HSE06 run on NbCuNi (Pma2), superlattice with a 2 + 2 repeat finished: calculated band gap = 0.00 eV
v2-sregTM run on Mg₄RhNiAuAg (R3m), superlattice with a 1 + 1 repeat finished: calculated band gap = 0.00 eV
HSE06 run on RbKNb₂O₆ (Amm2), superlattice with a 2 + 2 repeat finished: calculated band gap = 3.77 eV
HSE06 run on CdHgOTe (I2₁2₁2₁), superlattice with a 1 + 1 repeat finished: calculated band gap = 0.00 eV
LDA run on Hf₃Zr₃PtPd (R3), superlattice with a 1 + 1 repeat finished: calculated band gap = 0.00 eV
vdW-DF3-opt1 run on YPtNiIn (P63mc) finished: calculated band gap = 0.00 eV
r²SCAN run on L12 ZrIr3 (Pm-3m) finished: calculated band gap = 0.00 eV
GLLB-SC run on Mg₂Zn₂S₂SeTe (Pmm2), superlattice with a 1 + 1 repeat finished: calculated band gap = 2.20 eV
WC run on MgTaPtAu (P4mm), superlattice with a 1 + 1 repeat finished: calculated band gap = 0.00 eV
HSE06 run on Sr₂Mg₂BiSb (I4mm), superlattice with a 1 + 1 repeat finished: calculated band gap = 0.00 eV
HSE06 run on Rb₂Zn₂AsP (P3̄m1), superlattice with a 2 + 2 repeat finished: calculated band gap = 1.08 eV
M08-SO run on Be₄CoAl (F4̄3m) finished: calculated band gap = 2.25 eV